Computed values

| compound | space group | case | functional | result | experimental value |
|---|---|---|---|---|---|
| Cr2 Mn3 V4 | P-3m1, No. 164 | - | r2SCAN meta-GGA | lattice constant a 4.032 angstrom; lattice constant c 7.490 angstrom; density ρ 7.440 g/cm^3; ⟨d_NN⟩ 2.434 angstrom; minimum nearest-neighbour distance 2.397 angstrom | - |
| As4 Hf1 Pd4 Ti1 Zr1 | Pm, No. 6 | - | r2SCAN meta-GGA | lattice constant a 6.506 angstrom; lattice parameter b 3.871 angstrom; lattice constant c 7.667 angstrom | - |
| Ag1 La2 Mg4 Rh1 | Amm2, No. 38 | - | r2SCAN meta-GGA | lattice constant a 8.213 angstrom; lattice parameter b 4.529 angstrom; lattice constant c 10.45 angstrom | - |
| PtAu | P4/nmm | - | r2SCAN meta-GGA | lattice constant a 2.818 angstrom; lattice constant c 8.235 angstrom | - |
| AlSiCN | P3m1 | - | HSE06 hybrid DFT | lattice constant a 3.088 angstrom; lattice constant c 5.012 angstrom; density ρ 3.254 g/cm^3; ⟨d_NN⟩ 1.843 angstrom; minimum nearest-neighbour distance 1.804 angstrom | - |
| Al5 As3 Ga1 Sb3 | P3m1, No. 156 | point defect Se_As (next to 3 Al and 1 Ga), 1 in 12 | r2SCAN meta-GGA | lattice constant a 4.210 angstrom; lattice constant c 20.52 angstrom; avg. dopant–NN distance (4 neighbors) 2.633 angstrom; relative change in volume per atom 0.552 % | - |
| CdHgSeTe | Cm | - | DFT (PBEsol) | lattice constant a 7.738 angstrom; lattice parameter b 4.474 angstrom; lattice constant c 14.80 angstrom; density ρ 6.841 g/cm^3; ⟨d_NN⟩ 2.705 angstrom; mean Hg–neighbor distance (4 nearest neighbors) 2.712 angstrom | - |
| NiTi2O5 | Cmcm | N substituting for O (next to 1 Ni and 3 Ti), 1 in 30 | r2SCAN meta-GGA | lattice constant a 3.792 angstrom; lattice parameter b 9.553 angstrom; lattice constant c 9.885 angstrom; avg. dopant–NN distance (4 neighbors) 1.999 angstrom; relative change in volume per atom -0.278 % | - |
| Au2 Ga1 Sr1 Zn1 | F222, No. 22 | - | r2SCAN meta-GGA | lattice constant a 6.171 angstrom; lattice parameter b 6.211 angstrom; lattice constant c 11.26 angstrom; density ρ 9.491 g/cm^3; ⟨d_NN⟩ 2.762 angstrom; mean Ga–neighbor distance (4 nearest neighbors) 2.606 angstrom | - |
| silver(II) sulfate | I-4, No. 82 | - | r2SCAN meta-GGA | lattice constant a 5.892 angstrom; lattice constant c 4.683 angstrom | - |
| Mg2 Sc1 Sn1 | P4/mmm, No. 123 | point defect In_Sn, 1 in 8 | r2SCAN meta-GGA | lattice constant a 4.359 angstrom; lattice constant c 4.560 angstrom; avg. dopant–NN distance (12 neighbors) 3.116 angstrom; relative change in volume per atom 0.127 % | - |
| As1 Au1 Ca1 | P31m, No. 157 | - | r2SCAN meta-GGA | lattice constant a 7.187 angstrom; lattice constant c 4.247 angstrom | - |
| ordered InAs0.75Sb0.25 | I-42m, No. 121 | - | r2SCAN meta-GGA | lattice constant a 6.228 angstrom; lattice constant c 12.44 angstrom | - |
| Ca2 Cu4 P1 Si3 | P4mm, No. 99 | point defect C_P, 1 in 4 | r2SCAN meta-GGA | lattice constant a 3.992 angstrom; lattice constant c 9.760 angstrom; avg. dopant–NN distance (5 neighbors) 2.165 angstrom; relative change in volume per atom -1.793 % | - |
| Cu4O3 | I41/amd | - | DFT (PBEsol) | lattice constant a 5.814 angstrom; lattice constant c 9.722 angstrom | a = 5.84, c = 9.93 Å (paramelaconite, tetragonal) |
| Ge2 Pt1 Se2 Te2 | - | point defect Sb_Ge in a sheet, 1 in 10 | r2SCAN meta-GGA | lattice constant a 3.859 angstrom; lattice parameter b 11.53 angstrom; distance between the outermost atomic planes 6.408 angstrom; avg. dopant–NN distance (4 neighbors) 2.712 angstrom; change in the in-plane area per atom 1.876 % | - |
| ordered IrIn0.5Ga0.5 | P4/mmm, No. 123 | - | r2SCAN meta-GGA | lattice constant a 2.989 angstrom; lattice constant c 6.853 angstrom | - |
| Ga1 Ir3 Zn2 | Cmmm, No. 65 | - | r2SCAN meta-GGA | lattice constant a 4.259 angstrom; lattice parameter b 12.78 angstrom; lattice constant c 6.025 angstrom; density ρ 15.74 g/cm^3; ⟨d_NN⟩ 2.593 angstrom; minimum nearest-neighbour distance 2.577 angstrom | - |
| normal spinel magnesium aluminum oxide | - | point defect Ti_Mg, 1 in 8 | r2SCAN meta-GGA | lattice constant a 8.109 angstrom; avg. dopant–NN distance (4 neighbors) 2.027 angstrom; relative change in volume per atom 0.896 % | - |
| Hg1 S6 Zn5 | P3m1, No. 156 | point defect P_S (site 5 of 6), 1 in 24 | r2SCAN meta-GGA | lattice constant a 3.851 angstrom; lattice constant c 19.20 angstrom; avg. dopant–NN distance (4 neighbors) 2.313 angstrom; relative change in volume per atom 0.028 % | - |
| Y2RuNi | P4/mmm | Ca substituting for Y, 1 in 16 | r2SCAN meta-GGA | lattice constant a 3.404 angstrom; lattice constant c 6.675 angstrom; avg. dopant–NN distance (8 neighbors) 2.986 angstrom; relative change in volume per atom -0.075 % | - |
| Sn8Si4Ge11N | Amm2 | - | r2SCAN meta-GGA | lattice constant a 12.33 angstrom; lattice parameter b 7.985 angstrom; lattice constant c 12.33 angstrom | - |
| Cu1 N18 Ta17 | R3m, No. 160 | - | r2SCAN meta-GGA | lattice constant a 9.006 angstrom; lattice constant c 17.39 angstrom | - |
| ordered BeHg0.5Zn0.5S2 | Cm, No. 8 | - | r2SCAN meta-GGA | lattice constant a 12.53 angstrom; lattice parameter b 3.687 angstrom; lattice constant c 6.438 angstrom | - |